Computed values

compound & symmetry & system & method & remark & ionization energy of the lowest-energy surface (HSE06) [eV] & electron affinity (EA) from the HSE06 hybrid functional [eV] & expt. \\
\hline
(110)-oriented cubic CdS surface & F$\bar{4}$3m & - & HSE06, as a correction to r2SCAN+rVV10 & - & 6.63 & 4.44 & CdS (P63mc): electron affinity = 4.5 eV (approximate value); CdS (phase not stated): ionisation energy = 6.7 eV (single crystal, (110) face, 1x1 surface) \\
(010)-oriented orthorhombic ZnGeN$_2$ surface & Pna2$_1$ & - & HSE06, as a correction to r2SCAN+rVV10 & - & 6.80 & 3.50 & - \\
Cu2CdSnTeSe3 & Cm & (001) surface & HSE06, as a correction to r2SCAN+rVV10 & from the mean of two faces 0.3 eV apart & 5.21 & 4.45 & - \\
(21$\bar{3}$)-oriented Ga$_2$BaGeS$_6$ surface & P1 & - & HSE06, as a correction to r2SCAN+rVV10 & from the mean of two faces 0.4 eV apart; a learned potential puts a cut that couldn't be used 0.18 J/m² lower & 7.01 & 3.33 & - \\
(110)-oriented GaInCuAgTe$_4$ surface & I$\bar{4}$ & - & HSE06, as a correction to r2SCAN+rVV10 & - & 5.25 & 3.99 & - \\
(011)-oriented Pt$_4$Te$_3$Br$_4$ surface & P$\bar{1}$ & - & HSE06, as a correction to r2SCAN+rVV10 & - & 6.06 & 4.84 & - \\
ScAl3N4 & Cm & (10-1) surface & HSE06, as a correction to r2SCAN+rVV10 & from the mean of two faces 1.8 eV apart & 6.00 & 0.95 & - \\
(011)-oriented GaAgTeSe surface & I2$_1$2$_1$2$_1$ & - & HSE06, as a correction to r2SCAN+rVV10 & - & 5.60 & 4.18 & - \\
(101)-oriented GaInAg$_2$Te$_4$ surface & I$\bar{4}$ & - & HSE06, as a correction to r2SCAN+rVV10 & - & 5.37 & 4.10 & - \\
(001)-oriented ZnCu$_2$SiSeS$_3$ surface & Cm & - & HSE06, as a correction to r2SCAN+rVV10 & - & 5.27 & 2.95 & - \\
(312)-oriented ordered Cd$_{0.2}$Zn$_{0.8}$O surface & I$\bar{4}$ & - & HSE06, as a correction to r2SCAN+rVV10 & - & 6.77 & 4.76 & - \\
(0001)-oriented PbCa$_3$S$_4$ surface & R$\bar{3}$m & - & HSE06, as a correction to r2SCAN+rVV10 & - & 4.41 & 1.41 & - \\
MgTeO4 & P21/c & (011) surface & HSE06, as a correction to r2SCAN+rVV10 & - & 9.18 & 5.57 & - \\
(100)-oriented Cu$_2$BaO$_2$ surface & I4$_1$/amd & - & HSE06, as a correction to r2SCAN+rVV10 & - & 4.10 & 1.49 & - \\
(100)-oriented TlRbO surface & C2/m & - & HSE06, as a correction to r2SCAN+rVV10 & - & 3.76 & 1.78 & - \\
(10$\bar{1}$0)-oriented Y$_2$CS surface & P6$_3$/mmc & - & HSE06, as a correction to r2SCAN & - & 4.40 & 3.72 & - \\